At the DFT-r2SCAN level, HfNb<sub>2</sub>Mo<sub>3</sub>N<sub>6</sub> [No. 156] (+3% uniaxial strain along [1-100]) shows a density of electronic states g(E) within roughly 0.4 eV on either side of the Fermi level of 0.397 states/eV per atom, an E(ε) − E(0) of 10.87 meV per atom and a uniaxial stress σ (positive in tension) of 11.15 GPa.
According to DFT (LDA), TiMoTe<sub>4</sub> [No. 164] has a density of electronic states g(E) within roughly 0.4 eV on either side of the Fermi level of 0.435 states/eV per atom.